First-principles data

LaIrPO (space group P4/nmm, #129)
functional: r²SCAN
nearest neighbours (La–O): 2.36 Å
nearest neighbours (Ir–P): 2.37 Å

C16H10AuN6NaS6 (space group P2_1/c, #14)
functional: r2SCAN+rVV10
energy above hull: 224 meV/atom
cohesive energy: 4.95 eV/atom
density: 2.20 g/cm³
formation energy with spin-orbit coupling: 0.019 eV/atom

Ba3Mg2 (space group P-3m1, #164)
functional: r²SCAN
absorption of a small sphere in water (400 to 700 nm): 32 μm²/μm³
absorption of a small sphere in water (700 to 1350 nm): 11 μm²/μm³

Rb2LiNpS4 (space group P2/m, #10)
functional: r2SCAN+rVV10
mean Bader charge (Rb): 0.79 e
mean Bader charge (Li): 0.91 e
mean Bader charge (Np): 2.04 e
mean Bader charge (S): -1.14 e

Cr3GeN (space group P-421m)
functional: r²SCAN
formation energy: -0.3 eV per atom

RbAgHfF6 (space group P-31c, #163)
functional: r2SCAN shifted to the HSE06 gap
onset of direct absorption at 1 per μm: 7.64 eV
theoretical onset above band gap: 2.27 eV
onset of direct absorption at 10 per μm: 7.67 eV
direct absorption at 589 nm: 0.00 per μm
efficiency of an ideal solar cell 0.5 μm thick by direct absorption: 0.0 %

ordered Rb0.5K1.5OsO3 (space group P-3, #147)
functional: r²SCAN
nearest neighbours (Os–O): 1.78 Å
nearest neighbours (K–O): 2.69 Å
nearest neighbours (Rb–O): 2.86 Å

Bi2Co2O7 (space group Fd-3m)
functional: r2SCAN+U
sizes of spin moments (with spin-orbit coupling, Co): 0.18 μB
sizes of spin moments (with spin-orbit coupling, O): 0.20 μB
net spin moment (with spin-orbit coupling): 1.98 μB per formula unit